DFT-LDA gives an antiparallel bilayer of Bi2Se3 on InSe in AbbA CbAcB stacking (stacking sequence read from the bottom up, capital letters denote anions, lattice-matched by strain) (remark: not checked against measurements) an energy relative to AbbA BaCbA stacking of -26.28 meV per unit cell, an interlayer spacing between the facing atomic planes of 2.600 Å, an electrostatic potential step (vacuum above minus below) of -27.0 mV, an interlayer shear mode of rigid layers of 16.9 cm-1 and an interlayer breathing mode of rigid layers of 23.5 cm-1.